First-principles data

[HSE06 with spin–orbit coupling] Y2CaS4 [Pnma], free carriers (electrons): thermopower at 900 K for a doping level of 1e+18 cm⁻³ = -562 μV/K, thermopower at 900 K for a doping level of 1e+19 cm⁻³ = -364 μV/K, thermopower at 900 K for a doping level of 1e+20 cm⁻³ = -177 μV/K
[r²SCAN with spin–orbit coupling] KI [Fm-3m], electrons: thermopower at 900 K for a doping level of 1e+18 cm⁻³ = -498 μV/K, thermopower at 900 K for a doping level of 1e+19 cm⁻³ = -303 μV/K, thermopower at 900 K for a doping level of 1e+20 cm⁻³ = -130 μV/K
[r²SCAN with spin–orbit coupling] Ni4Ti2HfAs4 [Pm] (remark: The undoped crystal's own electrons and holes change the coefficient by 10 μV/K or more up to 10²⁰ per cm³ at 300 K, up to 10²¹ at 600 K and up to 10²¹ at 900 K, and the second set's often at heavier doping and lower temperature too. Those values, of which some even have their sign reversed, hang on the overlap, and on giving electrons and holes the same relaxation time. r2SCAN can close a real gap. HSE06 gives these bands no gap): 300 K thermoelectric power (TEP) without doping = -4 μV/K, 600 K thermoelectric power (TEP) without doping = -2 μV/K, 900 K thermoelectric power (TEP) without doping = -1 μV/K
[r2SCAN] Zn4Pd13La6 [Im-3m]: energy below which phonons contribute half of the electrical resistivity at 77 K = 9.5 meV
[r2SCAN] Ti3Bi4O12 [Cc]: ω_LO,max = 876 cm-1
[r2SCAN] Al2SrS4 [Cccm]: vibrational Helmholtz free energy at 50 K = 46 meV atom⁻¹, vibrational Helmholtz free energy at 100 K = 44 meV atom⁻¹, vibrational Helmholtz free energy at 200 K = 30 meV atom⁻¹, vibrational Helmholtz free energy at 298 K = 6 meV atom⁻¹, vibrational Helmholtz free energy at 600 K = -105 meV atom⁻¹, vibrational Helmholtz free energy at 1000 K = -311 meV atom⁻¹
[r²SCAN with spin–orbit coupling] BaBiO5As [P-1], free carriers (electrons): thermopower at 600 K for a doping level of 1e+18 cm⁻³ = -682 μV/K, thermopower at 600 K for a doping level of 1e+19 cm⁻³ = -484 μV/K, thermopower at 600 K for a doping level of 1e+20 cm⁻³ = -290 μV/K, thermopower at 600 K for a doping level of 1e+21 cm⁻³ = -112 μV/K
[r²SCAN and r²SCAN+rVV10] Ag2MgGeTe4 [I-42m]: ω_LO,max = 260 cm-1